Q: What does r²SCAN give for CrMnRuAl (F4̄3m, No. 216)?
A: The net magnetic moment is 0.01 μB per atom.